Computed values

At the r2SCAN level, an unsupported 2.41-nm-thick nanosheet with (100) faces, made of CoSi in #198 (44 atomic layers, both faces Co/Si-terminated and cut 0.87 Å above the next Co/Si layer, 300 K, current along the more conductive in-plane <100> axis, by projection on atomic spheres) (remark: magnetic here, unlike the bulk, perhaps spuriously; functionals differ widely on its moments) shows a share of the ballistic conductance carried by surface states (over 75% of their weight within 5 Å of the surface) of 55 %. According to r2SCAN, an unsupported 3.11-nm-thick nanosheet with (111) faces, made of Ir in #225 (14 atomic layers, with 7.8 O atoms/nm² adsorbed in an ordered layer on the top face, 300 K, current along [10-1], by projection on atomic spheres) has a share of the ballistic conductance carried by surface states (over 75% of their weight within 5 Å of the surface) of 0.0 %. According to r2SCAN, a free-standing 3.05 nm thick (110) film of NiSi2 in Fm-3m (16 atomic layers, 300 K, current along [1-10], by projection on atomic spheres) has a share of the ballistic conductance carried by surface states (over 75% of their weight within 5 Å of the surface) of 7 %. At the PBEsol level, an unsupported 3.99-nm-thick nanosheet with (110) faces, made of CoAl in #221 (20 atomic layers, 300 K, current along [001], by projection on atomic spheres) shows a share of the ballistic conductance carried by surface states (over 75% of their weight within 5 Å of the surface) of 16 %.